Simulation summary

Within r2SCAN+D4, Sb$_4$Po$_4$SeS (P2/m) is found to have a shear modulus of 19 GPa and a Young's modulus E of 47 GPa. Ti2CoNi (Pm-3m) was studied in DFT (r2SCAN), where its shear modulus equals 58 GPa and its Young's modulus E equals 155 GPa. CoGa$_2$Al$_6$ (P-62m) was studied in DFT (r2SCAN), where its shear modulus equals 44 GPa and its Young's modulus E equals 113 GPa. MnFeO(PO$_4$) (C2/c) was studied in r2SCAN+U, where its shear modulus equals 71 GPa and its Young's modulus E equals 184 GPa. LiNbCo$_2$B$_8$ (Amm2) was studied in DFT (r2SCAN), where its shear modulus equals 165 GPa and its Young's modulus E equals 404 GPa. Within DFT (r2SCAN), C38-type manganese aluminum germanide is found to have a shear modulus of 72 GPa and a Young's modulus E of 177 GPa. Within r2SCAN+rVV10, SrB$_2$O$_3$(OH)$_2$ (P2$_1$/c) is found to have a shear modulus of 65 GPa and a Young's modulus E of 165 GPa. Ti5FeSb6 (P-3m1) was studied in DFT (r2SCAN), where its shear modulus equals 46 GPa and its Young's modulus E equals 118 GPa.